Calculated properties

When a Ga atom (bonded to 4 O; 3.86 Å from the defect) at interstitial H (charge -1; as a hydroxyl; nearest metals Ga at 2.5 Å, In at 2.7 Å, In at 2.8 Å, In at 3.2 Å and Ga at 3.2 Å) in amorphous indium gallium zinc oxide with an atomic ratio of In:Ga:Zn = 1:4:1 is calculated with HSE06 on r2SCAN geometries (remark: such values missed their lab check; a learned potential made the glass; metals trap two of the electrons, and in HSE06 such forms are almost never as stable as charge +1), the ⁷¹Ga quadrupole coupling constant (C_Q) is 14.5 MHz.
We ran DFT (r2SCAN) on a Ga atom (bonded to 4 O; 3.05 Å from the defect) at interstitial H (charge -1; as a hydroxyl; nearest metals Zn at 2.3 Å, Ga at 2.3 Å, Ga at 2.4 Å, Ga at 2.7 Å and Ga at 3.0 Å) in Ga-Zn-O in the amorphous phase (Ga:Zn at. ratio 5:1) (remark: such values missed their lab check; a learned potential made the glass; metals trap two of the electrons; includes a lasting rearrangement of the glass) and found that its ⁷¹Ga quadrupole coupling constant (C_Q) is -17.9 MHz and its quadrupolar asymmetry parameter ηQ is 0.84.
We ran DFT (r2SCAN) on a Ga atom (bonded to 5 O; 3.00 Å from the defect) at an O vacancy holding two H (charge 0; as two H on metals; the missing O was bonded to 1 In and 2 Ga; nearest metals Ga at 2.0 Å, In at 2.0 Å, Ga at 2.4 Å, Ga at 3.0 Å and Ga at 3.2 Å) in In-Ga-O in the amorphous phase (In:Ga at. ratio 1:5) (remark: such values missed their lab check; a learned potential made the glass) and found that its ⁷¹Ga quadrupole coupling constant (C_Q) is 42.4 MHz and its quadrupolar asymmetry parameter ηQ is 0.64.
We ran DFT (r2SCAN) on a Ga atom (neighbours O at 1.83, 1.84 and 1.89 Å; H at 1.55 Å; nearest metal Ga at 2.88 Å; 1.55 Å from the defect) at interstitial H (charge -1; as H on metal; nearest metals Ga at 1.5 Å, Ga at 2.5 Å, Ga at 2.8 Å, Ga at 3.0 Å and Ga at 3.1 Å) in Ga-Zn-O in the amorphous phase (Ga:Zn at. ratio 2:1) (remark: such values missed their lab check; a learned potential made the glass; usually not the lowest form at this charge; the sign means little, as η is near 1) and found that its ⁷¹Ga quadrupole coupling constant (C_Q) is -15.5 MHz and its quadrupolar asymmetry parameter ηQ is 0.99.